Task: estimate the r2SCAN and r2SCAN+rVV10 result for monoclinic Ba₂CuO₂I [P2₁/m].
Answer: highest polar longitudinal frequency 668 cm-1

Q: What does r2SCAN and r2SCAN+rVV10 give for orthorhombic Ba₃PtS₂ [Immm]?
A: The highest polar longitudinal frequency is 242 cm-1.